[r2SCAN] Pd2In3 (space group P-3m1), (10-10) surface, ending in half a plane of In over PdIn: E_surf = 1.0 J m-2
[r2SCAN] beta-palladium hydride(100) slab, terminated by PdH over PdH: E_surf = 1.0 J m-2
[r2SCAN] Ag6SiO8S(001) slab (space group I41/amd), terminated by a half layer of Ag over 4 O: E_surf = 0.9 J m-2
[r2SCAN] UFe4P12 (space group Im-3), (110) surface, ending in half a plane of Fe2P2 over 2 P: E_surf = 1.7 J m-2